otherwise clean Si(001)-2×1, with its top three layers of Ge, reaction H* + H* → H2(g) (recombinative desorption) at neighbouring atoms of two dimers in one row (Ge-H and Ge-H), 2.36 nm² slab cell
functional: r²SCAN+rVV10
remark: a state with two lone dangling bonds may have a lower, spin-polarized form
zero-point correction to the reaction energy (to the separated products): -0.13 eV

diamond cubic silicon (No. 227), gold–fluorine defect pair (Au_Si–F_i), charge 0, spin 1, about Cs symmetry, nucleus: Si with 3 Si at 2.33 to 2.34 Å and 1 Au at 2.43 Å, with the most spin, mean of 3 alike
functional: DD-PBE0 on HSE06 geometries
remark: the ground state is unsure
net spin on the atom (in its Voronoi cell): 0.263 electrons

β-Si3N4(0001) with 6.0 NH2 and 6.0 NH per nm², reaction N-SiH(NMe2)2* + NH2 → N-Si(NMe2)2* + NH3 (hydrogen abstraction by a radical; following N-H* + SiH(NMe2)3 → N-SiH(NMe2)2* + HNMe2; the grafted Si is bonded to one NH of the surface), 1.50 nm² cell
functional: HSE06-D3(BJ)//r²SCAN+rVV10 with a ωB97M-V cluster correction
remark: not checked against measurements; no saddle was found
overall barrier (largest rise from any state to a later one, desorption included): 0.26 eV

gas-phase reaction Ti(C5Me5)(OMe)3 + H2 → TiH(OMe)3 + C5Me5H
functional: PBE0-D3(BJ)
remark: not checked against measurements
reaction enthalpy at 298 K: 141.3 kJ/mol
reaction entropy at 298 K and 1 bar: 84 J/(mol K)

clean GaN(0001)-(2×2) with Ga adatoms, neutral In atom on Ga's site, 1.05 nm² slab cell
functional: HSE06-D3(BJ)//r²SCAN+rVV10
remark: r2SCAN+rVV10 missed its lab check
segregation energy from the fifth atomic layer to an adatom's place (negative if favourable): -1.31 eV
segregation energy from the fifth atomic layer to the top atomic layer (a site that bears an adatom) (negative if favourable): -0.77 eV
segregation energy from the fifth atomic layer to the top atomic layer (a threefold site) (negative if favourable): -0.47 eV
segregation energy from the fifth atomic layer to the third atomic layer (negative if favourable): 0.02 eV

aqueous equilibrium [TeCl5]⁻ + Cl⁻ ⇌ [TeCl6]²⁻
functional: PBE0-D3(BJ)/SMD//B3LYP-D4 with no outer waters
remark: the same calculation in ωB97M-V/SMD missed its lab check; the method's mean absolute error on like measurements is 8.8 log units
log10 of the binding constant at 25 °C: 6.9

gas-phase reaction cyclo[C(CH3)(SiI3)CHCHCHCH] → cyclo[C(CH2)CHCHCHCH] + SiHI3
functional: ωB97M(2)//PBE0-D3(BJ)
remark: the same calculation in ωB97M-V missed its lab check on main-group barriers
activation enthalpy at 298 K (one step): 330.3 kJ/mol

bare Ru(0001) surface relative to amorphous Al2O3 with 7.2 OH nm⁻², initial uptake of bis(ethylcyclopentadienyl)ruthenium after the inhibitor acetic acid (100 Pa; a full layer wherever it stays), at 10 Pa precursor
functional: transition-state theory on rev-vdW-DF2//r²SCAN+rVV10 (no better than guessing on published processes)
remark: this method missed its lab check on sticking probabilities; first steps on ideal surfaces, not a film's selectivity; one patch of a glass that a learned potential made; the slab has a lower form; this approach missed its lab check on selectivity; uptake on Al2O3 may be too low; uptake on Ru(0001) is rough
log10 of the uptake rate on Ru(0001) over that on Al2O3 (150 °C): 17.1
log10 of the uptake rate on Ru(0001) over that on Al2O3 (250 °C): 14.0
log10 of the uptake rate on Ru(0001) over that on Al2O3 (350 °C): 11.9

aqueous cleavage of the Si-H bond of Si(AsH2)(SiH3)(OH)-H (a cluster model of silicon with arsenic) by HF, extra explicit waters: 3, etchant: 1 M, mechanism: associative
functional: LC-ωPBE-D3(BJ)/SMD//B3LYP-D4
remark: this method missed its lab check
Gibbs energy of the reactant complex relative to the separated reactants (25 °C): 17.8 kJ/mol
Gibbs energy of the first transition state relative to the separated reactants (Si-F forms and H transfer, 25 °C): 58.7 kJ/mol
Gibbs energy of the intermediate relative to the separated reactants (adduct, 25 °C): 51.0 kJ/mol
Gibbs energy of the second transition state relative to the separated reactants (Si-H breaks and H transfer, 25 °C): 68.2 kJ/mol
Gibbs energy of the product complex relative to the separated reactants (25 °C): -65.8 kJ/mol

amorphous MoO3 with 4.1 OH per nm² (a model of molybdenum's native oxide) versus amorphous SiO2 with 4.1 OH per nm², initial uptake of MoCl5 after the inhibitor 3-hexyne (100 Pa; a layer with a one-molecule gap in each cell wherever it stays), precursor at 10 Pa
functional: transition-state theory on HSE06-D3(BJ)//r²SCAN+rVV10 (no better than guessing on published processes)
remark: r2SCAN+rVV10 missed its lab check on sticking probabilities; first steps on ideal surfaces, not a film's selectivity; one patch of a glass that a learned potential made; the limits are for a further step that takes 1 s or no time; the slab has a lower form; this approach missed its lab check on selectivity; uptake on SiO2 may be too low; uptake on oxidised Mo is rough
lower limit of log10 of the uptake rate on oxidised Mo over that on SiO2 (250 °C): -4.1
lower limit of log10 of the uptake rate on oxidised Mo over that on SiO2 (550 °C): -2.7
upper limit of log10 of the uptake rate on oxidised Mo over that on SiO2 (250 °C): -1.7
upper limit of log10 of the uptake rate on oxidised Mo over that on SiO2 (550 °C): -1.2

pristine (-111) facet of m-HfO2, recoil ejection of O from the surface, kick 25° from the outward normal at a random open azimuth to the O atom, which has 2 O-Hf bonds to the surface and is outermost, 1.31 nm² cell at 0 K, one trajectory after a recoil of 11.14 eV
functional: r²SCAN molecular dynamics
magnetic moment within the O's atomic spheres (at 5.62 fs): 0.00 μB
magnetic moment within the O's atomic spheres (at 11.32 fs): 0.00 μB
magnetic moment within the O's atomic spheres (at 20.02 fs): 0.96 μB
magnetic moment within the O's atomic spheres (at 28.97 fs): 1.04 μB
magnetic moment within the O's atomic spheres (at 40.68 fs): 1.12 μB
magnetic moment within the O's atomic spheres (at 53.57 fs): 1.18 μB

gaseous CF2CFCCF2
functional: ωB97M-V//ωB97X-D3(BJ)
remark: not checked against measurements
adiabatic ionization energy: 8.30 eV

SiH3(NEt2) adsorbed on a free monolayer of MoS2, coverage 0.72 per nm², intact
functional: RPBE-D3//r²SCAN+rVV10
remark: not checked against measurements
adsorption energy (negative if bound): -0.55 eV

gas-phase reaction AlF3(NH3) → AlF3 + NH3
functional: r²SCAN-D4//PBE0-D3(BJ)
remark: this method missed its lab check
bond dissociation enthalpy at 298 K: 168.8 kJ/mol

thermal ALD of MoSi2 on Si-terminated hexagonal MoSi2(10-11) from MoCl5, then SiH4, then H2, doses: 10 Pa for 2 s then 100 Pa for 10 s then 100 Pa for 10 s, with 5 s purges
functional: a mean-field microkinetic model on rev-vdW-DF2 (worse than guessing on published processes)
remark: this model missed its lab check; some by-products' volatility is assumed; saturation is unsure, as dense layers rebuild the surface; etching; that may be false, as this functional puts deposition too far uphill; the amount may depend on the film's assumed reach
net Mo growth per cycle (400 °C): -5.0 atoms/nm²
net Si growth per cycle (400 °C): -10 atoms/nm²

Ga_Al in RuAl(100) (Al termination, depth 2.8 Å)
functional: RPBE on rescaled rev-vdW-DF2 geometries
remark: the same calculation in rev-vdW-DF2 missed its lab check on pure metals
substitution energy (Ga taken from gaseous GaH3 minus 3/2 H2, Al returned to solid Al): -0.40 eV
segregation energy (from the like site 5.8 Å deep, negative if this site is favored): 0.00 eV

rhodium aluminide (No. 221), migration of the carbon interstitial
functional: r2SCAN
remark: not checked against measurements
migration barrier for diffusion in three dimensions (without zero-point energy): 0.44 eV
migration barrier for diffusion in three dimensions (with zero-point energy): 0.40 eV

clean surface of InGaZnO4 in the amorphous phase, surface Zn atom (bonded to 3 O, and to O of the adsorbate; 1.5 Å below the adsorbate-free surface's top heavy atom) beside intact adsorbed CO2, adsorbate coverage of 0.86 per nm²
functional: r²SCAN ΔSCF on r²SCAN+rVV10 geometries
remark: its lab check passed, but had no case like this; one small patch, and a learned potential made the glass; a bond of the surface opens
core-level Zn 2p3/2 binding-energy shift (relative to the substrate's own line): 0.32 eV
initial-state part of the Zn 2p3/2 shift (relative to the substrate's own line): 0.00 eV
final-state (screening) part of the Zn 2p3/2 shift (relative to the substrate's own line): 0.32 eV

bare Ru(0001), ordered monolayer of the sulfonic acid C18H38O3S (R-SO3H → RSO3* + ½ H2, R = octadecyl)
functional: BEEF-vdW on rev-vdW-DF2 geometries
remark: this kind of calculation missed its lab check
packing density with the lowest energy per molecule (out of 3.17, 3.97 and 4.54): 3.97 molecules/nm²

α-cristobalite SiO2(101) slab terminated by 4.9 single Si–OH groups per nm² of surface, etch step (*O)Si(CH3)3 + HCl(g) → *OH + SiCl(CH3)3(g) (HCl breaking the last Si-O back bond), periodic slab with a lateral area of 1.63 nm²
functional: r²SCAN+rVV10
highest occupied level of the slab (after the step, with any gaseous product gone, relative to vacuum): -8.30 eV
lowest unoccupied level of the slab (after the step, with any gaseous product gone, relative to vacuum): -1.59 eV
change in the cell's outward dipole (after the step, with any gaseous product gone, from the surface before the step): -0.21 e Å

gas-phase reaction MoOBr4 + NH3 → MoOBr3(NH2) + HBr
functional: transition-state theory on PBE0-D3(BJ)//ωB97M-V
remark: not checked against measurements; the saddle lies below the separated products; the barrier from the reactants' complex may be much higher
log10 of the rate per molecule in s⁻¹ under 100 Pa of the co-reactant (200 °C): -1.2
log10 of the rate per molecule in s⁻¹ under 100 Pa of the co-reactant (300 °C): -0.6
log10 of the rate per molecule in s⁻¹ under 100 Pa of the co-reactant (400 °C): -0.2

Ca-Mo co-doped Pbcn HfO2 (6.25 cat.% Ca, 6.25 cat.% Mo), relaxed lattice parameters and positions (zero stress), one Hf28Ca2Mo2O64 SQS, no configurational averaging
functional: r²SCAN+rVV10
effective coordination number of Ca: 5.9
mean bond length of Ca: 2.272 Å
effective coordination number of Hf: 5.7
mean bond length of Hf: 2.075 Å
effective coordination number of Mo: 5.2
mean bond length of Mo: 1.891 Å

adlayer of TaCp on N-terminated ε-TaN(10-11), simulation cell of 1.96 nm² in the surface plane
functional: RPBE//rev-vdW-DF2
remark: not checked against measurements
mean formation energy per adsorbate (3.6 per nm², against Ta(s), CH4(g) and H2(g)): 5.86 eV
mean formation energy per adsorbate (4.1 per nm², against Ta(s), CH4(g) and H2(g)): 6.10 eV

elementary step CHCHCHCHCCH* → CHCHCHCCH* + CH* on θ-CuAl2(001) with Al termination
functional: rev-vdW-DF2
remark: not checked against measurements
reaction energy (each species adsorbed separately): 0.01 eV

gas-phase reaction MoO2Cl2 → MoOCl2 + O
functional: ωB97M(2)//PBE0-D3(BJ)
remark: not checked against measurements
reaction enthalpy at 298 K: 609.4 kJ/mol

gaseous FeCp(CO)2, name: dicarbonyl(cyclopentadienyl)iron
functional: ωB97X-D3(BJ)
Hirshfeld charge on the Fe atom: 0.05 e
Hirshfeld charge on the cyclopentadienyl ligand: 0.03 e
Hirshfeld charge on each carbonyl ligand: -0.04 e
Hirshfeld spin population on the Fe atom: 1.01
Hirshfeld spin population on the cyclopentadienyl ligand: 0.02
Hirshfeld spin population on each carbonyl ligand: -0.02

wurtzite-type Al0.67Sc0.33N containing 2.08 at.% substitutional arsenic on an anion basis, relaxed lattice parameters and positions (zero stress), one Al32Sc16N47As SQS, no configurational averaging
functional: HSE06
remark: the same calculation in r2SCAN+rVV10 missed its lab check
optical permittivity perpendicular to c: 4.86
optical permittivity along c: 5.12

O vacancy with added 2 H near the interface of HfO2 on Si(001), 0.3 Å into the amorphous HfO2 from interface 1, the upper (001) face of Si against HfO2
functional: r2SCAN
remark: one site in one model; the defect moves or rebonds away from this site; a nearby site is lower; not checked against measurements
binding energy (positive if bound) relative to 2 free H atoms (charge 0 before and after): 5.23 eV
binding energy (positive if bound) relative to 2 free H atoms (Fermi level at mid-gap of Si): 5.23 eV
binding energy (positive if bound) relative to 2 free H atoms (Fermi level at the CBM of Si): 5.23 eV

bare TiN(100), C atom (bonded to 2 H and 2 C; one of 2 alike) of intact adsorbed BuOH, coverage 0.86 per nm²
functional: r²SCAN ΔSCF on r²SCAN+rVV10 geometries
remark: its lab check passed, but had no case like this; the hole is probably overscreened in this small cell
core-level C 1s binding energy (from the Fermi level, calibrated to one measured line): 286.53 eV

interstitial C inside the layer in free-standing monolayer 1T-SnS2
functional: r²SCAN+rVV10
most stable charge with Fermi level in mid gap: 1 e

amorphous In-Ga-Zn oxide (In:Ga:Zn = 1:3:2), O atom (bonded to 1 In, 2 Ga and 1 Zn; 2.80 Å from the defect) at interstitial H (charge +1; as a hydroxyl; nearest metals Zn at 2.4 Å, Zn at 2.5 Å, Ga at 2.6 Å, Zn at 2.7 Å and In at 2.7 Å)
functional: r2SCAN
remark: such values missed their lab check; a learned potential made the glass
quadrupole coupling C_Q of ¹⁷O: 2.55 MHz
field-gradient asymmetry η: 0.67

the reaction EtCpH* → (EtCp)* + H* on Rh(111), EtCpH: 1-ethylcyclopentadiene
functional: rev-vdW-DF2
C-H distance in the transition state (breaking bond): 1.48 Å
magnitude of the transition state's imaginary frequency (rigid slab): 844 cm-1
net Bader charge on the adsorbate in the transition state: -0.08 e
zero-point correction to the forward barrier: -0.12 eV